compound; space group; case; functional; remark; result
manganese rhodium phosphide MnRhP; P31m, #157; -; LDA; -; "average DOS within approximately ±0.4 eV of the Fermi level 0.653 states/eV per atom; spin polarization near the Fermi level -27.93 %; largest on-site spin moment 2.895 μB"
HfZr₃Se₆Te₂; Cm, #8; -; rVV10; -; average DOS within approximately ±0.4 eV of the Fermi level 0.217 states/eV per atom
Ru-Pt compound Ru₃Pt₅; P4/mmm, #123; Ag dopant on a Ru site (AgRu) (site 2 of 2), Ag doping level: 16.7%; HSE06; -; average DOS within approximately ±0.4 eV of the Fermi level 0.844 states/eV per atom
Y-Cu-Al compound YCu₄Al₂; I4/mmm, #139; -; r2SCAN; -; average DOS within approximately ±0.4 eV of the Fermi level 0.345 states/eV per atom
TaNiP; Pnma; (100) surface, 12.1 Å film; HSE06; -; average DOS within approximately ±0.2 eV of the Fermi level 0.390 states/eV per atom
EuC2; I4/mmm; (100) surface, 9.5 Å film; HISS; -; "average DOS within approximately ±0.2 eV of the Fermi level 0.308 states/eV per atom; spin polarization near the Fermi level 77.55 %; largest on-site spin moment 6.847 μB"
Co-Ni-Al compound Co₃Ni₂Al₅; P4/mmm, #123; (101) face, film thickness 11.1 Å; PBEsol; -; net magnetic moment μ 0.1 μ_B/atom
In5Ga2PSb6; Cm; neutral Ga-on-In antisite (site 1 of 5), 42-atom cell, from the pure elements; SevenNet-0 (machine-learned potential); -; formation energy E_f -0.1 eV
Cs₃ClBr₂; P3̄m1, #164; neutral Cs monovacancy (VCs) (next to 3 Br and 3 Cl), calculated in a cell of 24 atoms; HSE06; doubtful: the run may have ended in a false, metastable or unconverged electronic or spin state; theoretical HOMO-LUMO energy gap ΔEHL 0.000 eV
CsRbTl2I4; P2/m; In substituting for Tl (site 1 of 2), 1 in 8; SevenNet-0 (machine-learned potential); -; substitutional energy 0.4 eV
Cr-Ir compound CrIr₃; P6₃/mmc, #194; neutral Cr monovacancy (VCr), calculated in a cell of 24 atoms; PBEsol; -; "average DOS within approximately ±0.4 eV of the Fermi level 0.780 states/eV per atom; largest on-site spin moment 0.000 μB"
Zr-Ni compound Zr₅Ni₂; C2/c, #15; (100) face, film thickness 7.6 Å; r2SCAN; -; work function 2.9 eV
MgAg₂SiS₄; I4̄2m, #121; -; r2SCAN; -; "density 3.806 g cm⁻³; mean nearest-neighbour (NN) spacing 2.281 Å; a-axis length 5.461 Å; c-axis length 11.60 Å; average distance between S and its 4 nearest neighbours 2.425 Å"
Lu-Li-Ag compound LuLi₃Ag₂; C2/m, #12; -; r2SCAN+D3(BJ)+SOC; doubtful: it includes the strain energy of another functional's geometry; heat of formation -0.1 eV atom⁻¹
zirconium niobium antimonide ZrNbSb; Pnma, #62; neutral Nb monovacancy (VNb), calculated in a cell of 24 atoms; r2SCAN; -; average DOS within approximately ±0.4 eV of the Fermi level 0.472 states/eV per atom
Zr-Cu-In compound ZrCu₉In₂; R3̄m, #166; neutral In monovacancy (VIn), supercell size: 36 atoms, reference: pure elements; r2SCAN+SOC; doubtful: it includes the strain energy of another functional's geometry; formation energy E_f 1.5 eV